[r²SCAN] rhombohedral NaCd₂Zn₂P₃ (R-3m), at T = 300 K: median speed (heat carriers along the worst direction) = 1.7 km/s, median lifetime (heat carriers along the worst direction) = 45 ps
[r2SCAN+rVV10] GeTe (Pnma), at 600 K: median speed (heat carriers along the worst direction) = 0.89 km/s, median lifetime (heat carriers along the worst direction) = 6.7 ps
[r²SCAN] NdP5 (P21/m), at 300 K: median speed (heat carriers along the best direction) = 2.2 km/s, median lifetime (heat carriers along the best direction) = 17 ps
[r2SCAN+rVV10] triclinic ScPSe₂S₂ (P-1), at T = 300 K: median speed (heat carriers along the best direction) = 2.1 km/s, median lifetime (heat carriers along the best direction) = 13 ps
[r2SCAN+rVV10] ZrTeSeS (P21/m), at 600 K: median speed (heat carriers along the best direction) = 1.9 km/s, median lifetime (heat carriers along the best direction) = 7.4 ps
[r²SCAN] orthorhombic LuCuO₃ (Pnma), at T = 300 K: median speed (heat carriers along the worst direction) = 1.9 km/s, median lifetime (heat carriers along the worst direction) = 15 ps
[r²SCAN] tetragonal Ge₃O₄ (P4₂/mbc), at T = 600 K: median speed (heat carriers along the best direction) = 2.7 km/s, median lifetime (heat carriers along the best direction) = 9.5 ps
[r²SCAN] tetragonal KYCu₂O₄ (P4/mmm), at T = 600 K: median speed (heat carriers along the worst direction) = 1.6 km/s, median lifetime (heat carriers along the worst direction) = 3.4 ps